DFT results

[DFT-r2SCAN] V3Tl on amorphous ZrO2 (remark: a learned potential made the glass; this method failed a lab check: effective work function on HfO₂): gate electrode EWF = 4.129 eV
[DFT-r2SCAN] N-terminated diamond(100) covered by TiNi: γ_int = 1.03 J m⁻²
[r2SCAN+rVV10] Hf₂Si(101) [I4/mcm]/Nb₃Si(100) [P4₂/n] interface: work of interfacial separation = 3.79 J m⁻², shortest distance across the interface = 2.52 Å, work function difference (Hf₂Si minus Nb₃Si) = -0.19 eV
[DFT-r2SCAN] diamond(100) covered by VNi₂Ga: γ_int = 4.30 J m⁻²
[r2SCAN+rVV10] CaF₂(111) [Fm3̄m]/HgF₂(111) [Fm3̄m] interface: work of interfacial separation = 1.17 J m⁻², shortest distance across the interface = 2.32 Å, interface dipole barrier = -0.20 eV
[r2SCAN+rVV10 with HSE06 band edges] Fm-3m Rh(110) on Im-3 CoSb3(110) (remark: this method failed a lab check: a barrier's change between two metals on one substrate): n-type Schottky barrier = 0.60 eV, p-type Schottky barrier = 0.20 eV
[r2SCAN with HSE06 band edges] 3C-SiC(110) covered by MnSi (remark: this method failed its lab check): n-type Schottky barrier = 0.35 eV, p-type Schottky barrier = 1.87 eV
[HSE06 with spin–orbit coupling] Zn₀.₅Mg₀.₅S₀.₅Se₀.₅/Zn₀.₈₇₅Cd₀.₁₂₅S₀.₅Se₀.₃₇₅Te₀.₁₂₅ heterojunction, coherently strained to (001)-oriented GaAs: conduction band offset ΔEc (positive if lower in Zn₀.₅Mg₀.₅S₀.₅Se₀.₅) = -0.314 eV, valence band offset ΔEv (positive if lower in Zn₀.₈₇₅Cd₀.₁₂₅S₀.₅Se₀.₃₇₅Te₀.₁₂₅) = -0.713 eV, calculated band gap Eg of Zn₀.₅Mg₀.₅S₀.₅Se₀.₅ = 3.241 eV, calculated band gap Eg of Zn₀.₈₇₅Cd₀.₁₂₅S₀.₅Se₀.₃₇₅Te₀.₁₂₅ = 2.215 eV